Simulation summary

Q: What does r2SCAN give for a S-for-N substitution (SN) (site 5 of 6) in monoclinic Zn$_{3}$Al$_{2}$Zr$_{3}$N$_{8}$ (space group Cm, monoclinic) (1-in-16 replacement)?
A: The substitution energy is -0.5 eV.